Computed values

HSE06 predicts that Au₄MnHf [No. 12] has a calculated energy band gap of 0.0 eV.

MACE-MPA-0 (machine-learned potential) predicts that RuY [No. 194] has a G_Hill of 33.49 GPa, an isotropic Young's modulus in the Voigt–Reuss–Hill (VRH) scheme of 88.94 GPa, an elastic modulus C11 of 113.6 GPa, an elastic modulus C12 of 47.29 GPa, an elastic modulus C13 of 73.41 GPa and an elastic modulus C33 of 213.7 GPa.

SCAN+rVV10 predicts that SnSi [No. 8] has a calculated energy band gap of 0.5 eV.

PBEsol gives Zn₄HgTe₅ [No. 119] (under 4 GPa pressure) a lowest optical-branch frequency at the BZ center (negative for an imaginary mode) of 17.01 cm-1.

r²SCAN gives CdPd₅As [No. 123] a near-Fermi-level density of states (DOS, window half-width ≈ 0.2 eV) of 0.306 states/eV per atom.

PBEsol predicts that Ga3InP3Sb [Amm2] (remark: doubtful: the gap is so narrow that the bands may be inverted) has a harmonic average of the effective mass of holes over crystal directions of 0.112 m_0.

rVV10 gives InCu₂Ca₂ [No. 71] a near-Fermi-level density of states (DOS, window half-width ≈ 0.2 eV) of 0.448 states/eV per atom.

LDA predicts that AlIn₄P₄As [No. 44] (-1.5% biaxial strain parallel to (010)) has a calculated energy band gap of 0.6 eV.

GW (G₀W₀@HSE06) predicts that RhMgCsCl₆ [No. 149] has a calculated direct band gap of 5.095 eV.

r²SCAN gives Ni₃Ti₂ZrSi₃ [No. 156] (+1.5% biaxial strain parallel to (0001)) a lattice parameter a of 4.033 Å, a lattice parameter c of 9.692 Å, a calculated density of 5.440 g/cm^3, a ⟨dNN⟩ of 2.389 Å, a shortest Zr–X distance (X in the first shell) of 2.492 Å and a longest Zr–X distance (X = first-shell neighbor) of 2.521 Å.

WC predicts that Al₂InN₃ [No. 164] (+0.8% axial strain in the [112̄0] direction) has a calculated direct band gap of 2.869 eV.

LDA gives GaHg₂AgS₄ [No. 121] (remark: doubtful: the gap is so narrow that the bands may be crossed or inverted) a calculated energy band gap of 0.1 eV.

PBEsol gives Hf₈CN [No. 225] a lowest optical-branch frequency at the BZ center (negative for an imaginary mode) of 61.59 cm-1.

N12 predicts that Sc2TiZnN [P4/mmm] has a calculated energy band gap of 0.0 eV.

LDA gives Y2Sc2Sn2N [I4/mmm] an E_f of -1.3 eV atom⁻¹.

r2SCAN+SOC predicts that GaGeSb [No. 166] has an E_f of -0.1 eV atom⁻¹.

MACE-MPA-0 (machine-learned potential) predicts that ZnRbAs [No. 187] has an elastic modulus C44 of 11.72 GPa, a Poisson's ratio (Voigt–Reuss–Hill average) of 0.253, a longitudinal acoustic velocity (polycrystalline average) of 3.610 km s⁻¹, a transverse acoustic velocity vT in polycrystalline form of 2.076 km s⁻¹ and a θD from the mean sound velocity of 221.2 K.

LDA gives PbGe₇ [No. 121] an elastic modulus C33 of 108.8 GPa, an elastic modulus C44 of 55.91 GPa, a Poisson's ratio (Voigt–Reuss–Hill average) of 0.213, a longitudinal acoustic velocity (polycrystalline average) of 4.450 km s⁻¹, a transverse acoustic velocity vT in polycrystalline form of 2.688 km s⁻¹ and a θD from the mean sound velocity of 308.8 K.

BEEF-vdW predicts that nickel monoaluminide [No. 194] has a lowest optical-branch frequency at the BZ center (negative for an imaginary mode) of 202.6 cm-1.

PBEsol+U+D3(BJ)-ATM predicts that NbVO₅ [No. 129] has a lowest optical-branch frequency at the BZ center (negative for an imaginary mode) of -36.56 cm-1, a direction-averaged optical dielectric constant of 5.479 and a static refractive index n(0) averaged over directions of 2.341.

HSE06 predicts that AgAu₅ [No. 65] (+0.5% axial strain in the [010] direction) has a mean atomic volume of 18 A^3/atom.

LDA gives Ti2InC [P63/mmc] (+1.2% biaxial strain in the (10-10) plane) a near-Fermi-level density of states (DOS, window half-width ≈ 0.2 eV) of 0.322 states/eV per atom.

HSE12s gives magnesium metasilicate [No. 72] a calculated energy band gap of 6.5 eV. Experimentally, MgSiO3 (enstatite, Pbca) has a band gap of 8.8 eV (300 K, normal-incidence specular reflectance).

HSE06+D3(BJ) gives P₂Te₂S [No. 166] (remark: without LO-TO splitting) a highest Γ-point phonon frequency of 361 cm-1.